Task: estimate the r²SCAN with HSE06 band edges result for HfN/BAs(110) (remark: this method failed a lab check: a barrier's change between two contacts on one III–V crystal; this method failed a lab check: a barrier's change between two nitrides or other such compounds on Si or Ge).
Answer: electron barrier 1.39 eV and hole barrier 0.37 eV

Q: What does DFT-r2SCAN give for Er3Si5/Si(111), with Au segregation?
A: The interface energy is 0.27 J/m².

Q: What does r²SCAN with HSE06 band edges give for ErSi/Si(111), with P segregation (remark: this method failed its lab check; 4f levels left out)?
A: The electron barrier is 0.37 eV and the hole barrier is 0.75 eV.

Task: estimate the r²SCAN+rVV10 result for Ti3AlN(100) grown on NaMgAs(001) (remark: this method failed a lab check: work of separation).
Answer: work of separation 0.62 J/m²

Task: estimate the r²SCAN+rVV10 with HSE06 band edges result for Se(10-10) with an AlInN2(010) [wurtzite (10-10)] overlayer.
Answer: valence offset (film less substrate) -0.89 eV and conduction offset (film less substrate) 0.05 eV

Q: What does r²SCAN+rVV10 give for I41/amd YSi2(001) on R-3m Ba2NF(10-14) (remark: this method failed a lab check: work of separation)?
A: The work of separation is 1.60 J/m².

Task: estimate the r²SCAN+rVV10 result for LiZn(110) grown on cubic CuI(110).
Answer: shortest distance across 2.40 Å and interface dipole -0.22 eV

Task: estimate the r²SCAN+rVV10 result for Mg3P2O8(011) grown on YTaO4(001).
Answer: work of separation 0.96 J/m², shortest distance across 1.95 Å and interface dipole 1.19 eV